| Formula | System | Functional | Remark | ΔE‡ relative to the adsorbed reactants [eV] | Transition-state energy relative to the separated reactants [eV] |
|---|---|---|---|---|---|
| pristine α-quartz SiO2(0001) reconstructed to close the surface with siloxane bridges | reaction MeOH → OMe* + H* (dissociative adsorption), lateral cell size 1.44 nm² | HSE06-D3(BJ)//r2SCAN+rVV10 with a ωB97M-V cluster correction | r2SCAN+rVV10 missed its lab check on barriers; a higher saddle may lie on the way; may be largely strain; the saddle covers only part of the step; the saddle may be that of another motion | 1.73 | 1.46 |